Computed values

formula	symmetry	case	method	remark	result
Chevrel phase CdMo6S8	-	r2SCAN structure	PBEsol + Boltzmann transport with a constant mean free path	the same calculation in r2SCAN missed its lab check	single-band carrier concentration at 295 K from the absolute value of the mean RH 6.88 ×10²² cm⁻³; Hall mobility per nm of mean free path at 295 K 0.289 cm² V⁻¹ s⁻¹
lone Hf adatom on a suspended 1T-PtSe2 sheet, one layer thick, with a single Pt vacancy	-	where it lands from below	r2SCAN+rVV10	this method missed its lab check; the atom pulls one of the sheet's from its place	height above the mid-plane of the sheet 0.52 Å
wurtzite AlN with Zn on 8.33% of the cation sites and Si on 8.33% of the cation sites	-	(0001) film at +3% biaxial strain, one quasi-random Al40Zn4Si4N48 cell, uniform polarization reversal through the layered hexagonal structure	HSE06 on r2SCAN+rVV10 geometries	-	calculated band gap Eg (at the transition state) 4.42 eV
interstitial H in amorphous Ga-Zn oxide (Ga:Zn = 2:1)	-	-	HSE06 (relaxed in HSE06)	a learned potential made the glass; not checked against measurements; the RPA puts such levels lower in energy	standard deviation across samples of the (+1/-1) charge transition level, using the most stable site for each charge state (hydride only for charge -1) 0.22 eV; SD over samples of the (+1/-1) charge-transition level between the most stable sites of each charge 0.17 eV
amorphous InGaZnO4 with 6.9 OH per nm²	-	C atom (bonded to 3 H and N; one of 8 alike) of intact adsorbed Ti(NMe2)4, coverage 0.86 per nm²	r2SCAN ΔSCF on r2SCAN+rVV10 geometries	not checked against measurements; one small patch, and a learned potential made the glass; the surface is metastable, as it has a lower form	ΔBE(C 1s) vs. C bonded to 3 H and N in Ti(NMe2)4(g) -0.33 eV; initial-state part of the C 1s shift (relative to C bonded to 3 H and N in gaseous Ti(NMe2)4) 0.51 eV; final-state (screening) part of the C 1s shift (relative to C bonded to 3 H and N in gaseous Ti(NMe2)4) -0.84 eV
gaseous CH3NHCH2	-	-	ωB97M-V//ωB97X-D3(BJ)	-	ground-state multiplicity 2
gas-phase dissociation PH(OMe)⁺ → PH + OCH3⁺ (rearranged)	-	-	ωB97M-V//ωB97X-D3(BJ)	not checked against measurements	E_diss at 0 K 2.78 eV
α-PbO2-type TiO2 with 4 Al for Ti and 2 O vacancies in 12 formula units	-	lowest arrangement found, stress-free	DFT (LDA)	the same calculation in r2SCAN+rVV10 missed its lab check; the α-PbO2-type cell is probably only metastable; these methods wrongly put other TiO2 phases below rutile; the α-PbO2-type cell's phonons weren't tested	energy relative to rutile -26.3 meV per formula unit
amorphous HfO2 surface with an OH density of 6.7 nm⁻²	-	reaction Hf(NEtMe)4 → HfC12H32N4(H)* (in which the surface's O-H bond parts, with what it took from the surface in brackets; Hf(NEtMe)4 = tetrakis(ethylmethylamido)hafnium) at a full inhibitor layer of butanethiol (bound by BuSH + OH* → C4H9S* + H2O; 3.3 per nm²), 1.19 nm² cell, gas at 10 Pa	transition-state theory on rev-vdW-DF2//r2SCAN+rVV10	not checked against measurements; from a constrained structure, not a true saddle; one patch of a glass that a learned potential made; the product can fall back, so it assumes a further step that takes 1 s; the top may be a constrained point on the way into the layer; with estimated vibrations	log10(r_net / s⁻¹) per site at 150 °C, competing reactions neglected -7.8; log10(r_net / s⁻¹) per site at 250 °C, competing reactions neglected -9.7; log10(r_net / s⁻¹) per site at 350 °C, competing reactions neglected -11.4
O-transfer step from adsorbed COOH to the Ru(10-15) surface, COOH* → COH* + O*	-	-	RPBE//rev-vdW-DF2	-	energy barrier for the surface reaction from the adsorbed initial state 1.38 eV
(101)-oriented α-cristobalite SiO2 with a single-silanol surface concentration of 4.9 × 10¹⁴ cm⁻²	-	C atom (in C4H13N2OZr; bonded to 3 H and N; C-N 1.45 Å) of the adsorbed product of the step O-Zr(NMe2)3* + H2O → O-Zr(NMe2)2(OH)* + HNMe2 (earlier: Zr(NMe2)4 binds at O-H and loses NMe2 as HNMe2), coverage 0.61 per nm²	PBEsol ΔSCF on r2SCAN+rVV10 geometries	its lab check passed, but had no case like this; the product may have lower forms	C 1s BE (vs. E_vac of the adsorbate-free surface, one-point calibration to experiment) 291.62 eV
amorphous Al2O3 surface with an OH density of 7.2 nm⁻²	-	RuO4 adsorbed, 1.11 nm² cell	r2SCAN+rVV10	includes a surface proton's move; one patch of a glass that a learned potential made; the slab has a lower form	d(Ru_ads–O_surf), shortest 2.49 Å; net Bader charge of the adsorbed molecule -0.13 e
YPb3	Pm-3m	r2SCAN structure	r2SCAN + spin-orbit coupling + Boltzmann transport with a constant mean free path	the same calculation in r2SCAN missed its lab check	ordinary RH (295 K, B → 0) 7.95 ×10⁻¹⁰ m³/C
the bcc W(110) / 7 B atoms per nm² / bcc W(110) junction	-	listed from the bottom up, close-packed rows parallel	DFT-PBEsol	the same calculation in r2SCAN missed its lab check; an idealized interface; the parted faces rebuild	W_sep at the weakest cut 6.37 J m-2
hexagonal TaN (tantalum mononitride)	No. 187	C_{i}, most stable site, C takes a site of N and pushes that atom out, C next to 1 N, host N displaced off the lattice sites, C taken from diamond	DFT-r2SCAN	not checked against measurements	energy of solution ΔE_sol (ZPE not included) 5.93 eV
single gas-phase pair of neutral Si and Ca atoms	-	lowest electronic state found	scalar-relativistic r2SCAN	-	HOMO energy at 0.15 Å -3.92 eV; HOMO energy at 0.2 Å -3.45 eV; HOMO energy at 0.25 Å -3.43 eV; HOMO energy at 0.3 Å -3.14 eV; HOMO energy at 0.35 Å -4.48 eV; HOMO energy at 0.4 Å -7.05 eV
gaseous Al2(C2H7N2)2(Me)4 in the saturated vapor over solid Al2(C2H7N2)2(Me)4 (C2H7N2 has SMILES CN(C)[NH-])	-	molecular crystal, space group P-1, 1 formula unit per primitive cell, hypothetical packing copied from the Ga analogue	r2SCAN-D4//rev-vdW-DF2	the same calculation in rev-vdW-DF2 missed its lab check on differences between like compounds; melting and decomposition are ignored; this method overstates metal-organics' vapor pressures, on average over tenfold; a very soft mode may overstate the entropy and pressure	mol. frac. at temp. where VP is 1 Torr 1
gas-phase dissociative ionization e⁻ + InMe(NEt2) → In(NEt2) + CH3⁺ + 2 e⁻	-	-	r2SCAN-D4//ωB97X-D3(BJ)	not checked against measurements	thermodynamic threshold energy at 0 K 10.85 eV
La-doped polar orthorhombic (Pca2_1) Hf0.5Zr0.5O2 with La on 6.25% of cation sites, compensating vacancies on 1.56% and uncompensated vacancies on 3.12% of the O sites	-	stress-free, one quasi-random Hf15Zr15La2O61 cell, single domain, axis 1 the long one and 3 along the polarization as counted from fluorite	DFT-HSE06	not checked against measurements	piezoelectric charge coefficient (d33) -2.4 pm/V; piezoelectric charge coefficient (d31) -3.4 pm/V; piezoelectric charge coefficient (d32) -2.3 pm/V; piezoelectric charge coefficient (d15) -4.8 pm/V; piezoelectric charge coefficient (d24) 5.2 pm/V; piezoelectric strain coefficient d33,f of a laterally clamped film, along c -4.08 pm/V
inward transport of atomic hydrogen at the NiSi2 (111) facet terminated by silicon	-	the most weakly bound atom of an adsorbed layer of 9.8 H atoms/nm² (5 per cell), with the others left on the surface, from its most stable site on the surface to that up to 2.58 Å deep	RPBE on rescaled rev-vdW-DF2 geometries	not checked against measurements	effective barrier for the overall process, ZPE not included 1.35 eV
an intermediate of the gas-phase ligand exchange TiF4 + Al(C2H5)3 → Ti(C2H5)F3 + Al(C2H5)2F	-	singlet, with both the old and the new bonds	PW6B95-D3(BJ)//ωB97X-D3(BJ)	not checked against measurements	ΔH_298 with respect to the isolated reactants -76.3 kJ mol⁻¹
O interstitial in 2:1:3 (In:Ga:Zn) amorphous In-Ga-Zn oxide	-	at a site where it rests at charge 0 as a peroxide ion, with O bonded to In at 2.09 Å, In at 2.19 Å, and O bonded to In at 2.20 Å, Zn at 2.24 Å	DFT-r2SCAN	a learned potential made the glass; not checked against measurements, and a related check on crystals missed; a single hole may be bound too weakly; one site in one model	defect correlation energy U_eff -0.01 eV
pristine Pt(111)	-	ordered monolayer of the thiol C6H6S (R-SH → RS* + ½ H2, R = phenyl), 5 molecules per nm², 2 per cell	optB88-vdW on rev-vdW-DF2 geometries	this kind of calculation missed its lab check; such changes were mostly too negative; noisy by about 0.05 eV	ΔWF upon coating -2.43 eV
polar orthorhombic (Pca21) Hf0.5Zr0.5O2	-	stress-free, one quasi-random Hf16Zr16O64 cell	DFT (LDA)	-	mean static relative permittivity at constant strain 22.7; εaa(0) at fixed strain, a being the long axis 20.1; εb at fixed strain (static) 25.1; static dielectric constant parallel to the polarization axis c at constant strain 23.0